Simulation summary

DFT (r2SCAN) predicts that tetragonal lead titanate (#99) (uniaxially strained by -1.2% along [100]) has an E(ε) − E(0) of 0.433 meV per atom and a uniaxial tensile stress (negative in compression) of -1.282 GPa.
DFT (LDA) gives ordered In0.5Al0.5P (#115) ((100) in-plane biaxial strain of +3%, no out-of-plane cell relaxation) an E(ε) − E(0) of 22.35 meV per atom and an avg. in-plane stress (+ = tension) of 5.024 GPa.
DFT (PBEsol) predicts that LaPbO2Br (#107) ((001) in-plane biaxial strain of +2%, no out-of-plane cell relaxation) has an E(ε) − E(0) of 7.442 meV per atom and an avg. in-plane stress (+ = tension) of 2.668 GPa.
r2SCAN+D4 gives chalcopyrite silver aluminum selenide (#122) (uniaxially strained by -2% along [100]) an E(ε) − E(0) of 1.056 meV per atom and a uniaxial tensile stress (negative in compression) of -0.680 GPa.
hybrid DFT (HSE06) gives the Co-Pt compound CoPt8 (#139) ((001) in-plane biaxial strain of +1.5%, no out-of-plane cell relaxation) (remark: doubtful) an E(ε) − E(0) of 10.72 meV per atom and an avg. in-plane stress (+ = tension) of 7.424 GPa.
PET-OMAD-S (machine-learned potential) predicts that ordered Cu2Al0.5Ga0.5S3 (#8) ((001) biaxial strain, ε = -1.2%) has an E(ε) − E(0) of 2.073 meV per atom and an avg. in-plane stress (+ = tension) of -1.604 GPa.
GFN1-xTB (tight binding) predicts that 3C-silicon carbide (#216) ([110]–[001] shear strain: +0.75%) has an E(ε) − E(0) of 0.347 meV per atom and a stress in shear of 1.327 GPa.
DFT (LDA) gives In2Ga2BAs5 (#119) (uniaxially strained by +4.5% along [110]) an E(ε) − E(0) of 10.27 meV per atom and a uniaxial tensile stress (negative in compression) of 3.445 GPa.
r2SCAN+D3(BJ) gives zirconium disulfide (#186) (uniaxially strained by +2% along [11-20]) an E(ε) − E(0) of 3.680 meV per atom and a uniaxial tensile stress (negative in compression) of 2.529 GPa.
DFT (r2SCAN) predicts that half-Heusler TiPtGe (F-43m) (+2% uniaxial strain along [111], other dimensions held) has an E(ε) − E(0) of 5.790 meV per atom and a uniaxial tensile stress (negative in compression) of 5.420 GPa.
PET-OMAD-S+D3(BJ) (machine-learned potential) predicts that Ga2SeS (R3m) (-1% biaxial strain in the (0001) plane) has an E(ε) − E(0) of 2.017 meV per atom and an avg. in-plane stress (+ = tension) of -1.470 GPa.
DFT (r2SCAN) gives ordered Sn0.2Ge0.8Se0.8Te0.2 (#160) ((0001) in-plane biaxial strain of +1.5%, no out-of-plane cell relaxation) an E(ε) − E(0) of 3.959 meV per atom and an avg. in-plane stress (+ = tension) of 1.608 GPa.
r2SCAN+D4 predicts that Ga4BAs5 (#160) (uniaxially strained by +1% along [11-20], zero transverse strain) has an E(ε) − E(0) of 0.967 meV per atom and a uniaxial tensile stress (negative in compression) of 1.477 GPa.
DFT (PBEsol) predicts that Ge2SiN4 (Fd-3m) (+3% biaxial strain in the (111) plane) has an E(ε) − E(0) of 32.34 meV per atom and an avg. in-plane stress (+ = tension) of 17.31 GPa.
PET-OMat-S (machine-learned potential) gives cubic boron arsenide (uniaxially strained by +1.6% along [110]) an E(ε) − E(0) of 2.775 meV per atom and a uniaxial tensile stress (negative in compression) of 4.077 GPa.
N12 predicts that lanthanum gold oxide (LaAuO2) (#166) ((0001) biaxial strain, ε = +1%) has an E(ε) − E(0) of 1.613 meV per atom and an avg. in-plane stress (+ = tension) of 1.605 GPa.
hybrid DFT (HSE06) predicts that TiPd2 (I4/mmm) (+1% uniaxial strain along [100]) (remark: doubtful) has an E(ε) − E(0) of -1.588 meV per atom.
DFT (PBEsol) predicts that ZnPbSn2P3Sb (#1) ((100) biaxial strain, ε = +1%) has an E(ε) − E(0) of 0.645 meV per atom and an avg. in-plane stress (+ = tension) of 0.374 GPa.
r2SCAN+SOC gives lithium iridium telluride (LiIrTe2) (#164) ([11-20]–[1-100] shear strain: +4.5%) an E(ε) − E(0) of 7.372 meV per atom and a stress in shear of 2.370 GPa.
r2SCAN+rVV10 predicts that cadmium cyanamide (#166) (uniaxially strained by -1.5% along [11-20]) has an E(ε) − E(0) of 0.790 meV per atom and a uniaxial tensile stress (negative in compression) of -1.298 GPa.
SG4 gives lead tin sulfide (Pb2SnS3) (#71) ((010) in-plane biaxial strain of +1.5%, no out-of-plane cell relaxation) an E(ε) − E(0) of 5.347 meV per atom and an avg. in-plane stress (+ = tension) of 2.277 GPa.
SCAN+rVV10 predicts that francium lutetium selenide (FrLuSe2) (#166) ((10-10) in-plane biaxial strain of +1.6%, no out-of-plane cell relaxation) has an E(ε) − E(0) of 4.851 meV per atom and an avg. in-plane stress (+ = tension) of 1.548 GPa.
DFT (PBEsol) gives rhombohedral tricalcium silicate ((10-10) biaxial strain, ε = -1.2%) an E(ε) − E(0) of 2.312 meV per atom and an avg. in-plane stress (+ = tension) of -2.333 GPa.
MACE-MPA-0 (machine-learned potential) predicts that yttrium bismuth oxide (Y6BiO12) (#148) ((11-20) biaxial strain, ε = -4.5%) has an E(ε) − E(0) of 43.67 meV per atom and an avg. in-plane stress (+ = tension) of -11.20 GPa.